First-principles data

the tetragonal MnIr(112)/orthorhombic Bi2SiO5(110) interface was studied in r2SCAN+rVV10 with HSE06 band edges (remark: this method failed a lab check: a barrier's change between two metals on one substrate), where its Schottky barrier Φn equals 1.23 eV.
197Au Mössbauer spectroscopy of Ca2AuSi3 (No. 69) was studied in r²SCAN, where its QS(Au) equals 4.03 mm/s, its Au-site Vzz equals 38.0 ×10²¹ V/m² and its quadrupole asymmetry parameter for gold equals 0.03.
La3IrAg2 (No. 65) was studied in r²SCAN, where its Ir-site Vzz equals -6.87 ×10²¹ V/m², its quadrupole asymmetry parameter for iridium equals 0.66, its Ir NQCC (absolute value) equals 136 MHz and its highest Ir NQR frequency equals 72.5 MHz.
ThBrCl (P3m1) was studied in r2SCAN+rVV10, where its occupation n_6d per Th atom equals 2.6, its occupation n_5f per Th atom equals 0.5, its band center ε_5f − E_VBM of occupied Th states equals -2.31 eV, its occupation n_4p per Br atom equals 5.1, its band center ε_4p − E_VBM of occupied Br states equals -4.20 eV and its occupation n_3p per Cl atom equals 5.2.
Within r²SCAN, LaIr2Sb2 (No. 129) is found to have a universal elastic anisotropy index of 0.19.
TbBiBr6 (No. 5) was studied in HSE (remark: 4f levels left out), where its computed E_gap with SO coupling equals 3.25 eV and its computed SOC-corrected minimum direct gap equals 3.32 eV.
Within r2SCAN+rVV10, PuNCl (No. 166) is found to have a V/N of 19.7 Å3/atom.
Within HSE, CoTiRuO6 (No. 163) is found to have a maximum magnitude of the atomic-sphere moment μ(Co) of 3.19 μ_B and a maximum magnitude of the atomic-sphere moment μ(Ru) of 1.72 μ_B.
defect chalcopyrite CdIn2Se4 (I-4) was studied in r2SCAN+rVV10 and r2SCAN, where its m_pol (holes) equals 0.80 m_0.
A Ni dopant on a vanadium site (Ni_V) in Bi4V2O11 (No. 2) was studied in HSE (remark: further charges may be stable), where its (3+/2+) level relative to the valence band maximum equals 0.56 eV and its (3+/2+) level's depth below the conduction band minimum equals 2.74 eV.
Within r²SCAN, Bi2MoO6 (No. 61) is found to have a C12 of 2.5 GPa and a C23 of 2.3 GPa.
Within r²SCAN, 197Au Mössbauer spectroscopy of SrAuZn2Sn (No. 44) is found to have a QS(Au) of 1.66 mm/s, an Au-site Vzz of 14.5 ×10²¹ V/m² and a quadrupole asymmetry parameter for gold of 0.68.
Within r²SCAN, Sr7Ni (C2/c) is found to have a Ni-site Vzz of -0.52 ×10²¹ V/m², a quadrupole asymmetry parameter for nickel of 0.46, a Ni NQCC (absolute value) of 2.05 MHz and a highest Ni NQR frequency of 1.06 MHz.
Within r²SCAN, IrPd5 (No. 65) is found to have a T_Curie of 99 K, a mean-field estimate of the ordering temperature of 138 K and a TCW of 83 K.
Within r²SCAN, TaPtGe (Pnma) is found to have a quadrupole asymmetry parameter for tantalum of 0.50, a Pt-site Vzz of -7.33 ×10²¹ V/m² and a quadrupole asymmetry parameter for platinum of 0.35.
Within r²SCAN, Mg2AuAl (No. 194) is found to have an Au NQCC (absolute value) of 112 MHz and a highest Au NQR frequency of 56.2 MHz.
Within r2SCAN+rVV10, Li3Y3PuSe8 (No. 166) is found to have a computed E_gap with SO coupling of 0.56 eV.
CaAu2Zn2Ga (P-3m1) was studied in r²SCAN, where its Au NQCC (absolute value) equals 221 MHz and its highest Au NQR frequency equals 110 MHz.
CaPtSb (Pnma) was studied in r²SCAN, where its Pt-site Vzz equals 11.8 ×10²¹ V/m² and its quadrupole asymmetry parameter for platinum equals 0.15.
193Ir Mössbauer spectroscopy of Li2TiTaIr2Ga2 (No. 115) was studied in r²SCAN, where its QS(Ir) equals 0.64 mm/s, its Ir-site Vzz equals 3.83 ×10²¹ V/m² and its quadrupole asymmetry parameter for iridium equals 0.73.
Interstitial O (O_i) in Zr5Ti7O24 (No. 7) (at the chemical potential limit most favorable to the defect) was studied in r2SCAN with HSE06 band edges, where its formation energy at the VBM for charge state +4 equals -0.92 eV, its formation energy at the VBM for charge state +3 equals -0.32 eV and its formation energy at the VBM for charge state +2 equals 0.34 eV.
Within r2SCAN+rVV10 with HSE06 band edges, P4/mmm FeNi(101) on P-3m1 SrMg2Bi2(0001) (remark: this method failed a lab check: a barrier's change between two metals on one substrate) is found to have a Schottky barrier Φp of 0.09 eV.
Within r²SCAN, TiCo2Zn (Fm-3m) (remark: The state that began with all its spins parallel has lost its moments, and lies 40 meV per spin above this order in r2SCAN, which is far less than parallel spins do in the model. So its spins don't follow the model, and none of these values can be relied on) is found to have a TCW of -204 K, an energy width of the spin-wave spectrum of 389 meV and a max. magnon speed of 91 km s⁻¹.
Within r²SCAN, CaIrGe2 (No. 63) is found to have an Ir-site Vzz of 10.0 ×10²¹ V/m² and a quadrupole asymmetry parameter for iridium of 0.82.
Within HSE06 with spin–orbit coupling, the junction between Al0.3125Ga0.6875As0.25Sb0.75 and AlxGa1−xSb (x = 0.75) on a (001) InP0.625Sb0.375 substrate is found to have a CBO (Al0.75Ga0.25Sb − Al0.3125Ga0.6875As0.25Sb0.75) of 0.453 eV.
Within r²SCAN, HfZr2Fe3 (No. 123) is found to have an energy width of the spin-wave spectrum of 403 meV and a max. magnon speed of 70 km s⁻¹.
Within r²SCAN, ScCuAu (No. 107) is found to have a quadrupole asymmetry parameter for gold of 0.00, an Au NQCC (absolute value) of 237 MHz and a highest Au NQR frequency of 118 MHz.
Within r²SCAN, Ca2In8Al (P4/mmm) is found to have a hull distance of 57 meV per atom.
Ti2AuSn (No. 123) was studied in r²SCAN, where its Au-site Vzz equals -28.7 ×10²¹ V/m² and its quadrupole asymmetry parameter for gold equals 0.00.
Fe4Pd5Pt (No. 123) was studied in r²SCAN, where its Pt-site Vzz equals -1.86 ×10²¹ V/m² and its quadrupole asymmetry parameter for platinum equals 0.00.
A Sb dopant on a Ge site (SbGe) in kyanite-type Al2GeO5 (No. 2) (2i site at (0.21, 0.7, 0.07), under the growth conditions most favorable for the defect) was studied in r2SCAN with HSE06 band edges, where its formation energy at the VBM for charge state +1 equals -1.34 eV, its formation energy at the VBM for charge state 0 equals 2.67 eV and its formation energy at the VBM for charge state -1 equals 7.15 eV.
A S dopant on a N site (SN) in Hf2ON2 (No. 1) (lattice site 1a (0.98 0.2 0.92), growth environment most favourable for its incorporation) was studied in r2SCAN with HSE06 band edges, where its formation energy at the VBM for charge state +1 equals 0.14 eV and its formation energy at the VBM for charge state 0 equals 3.29 eV.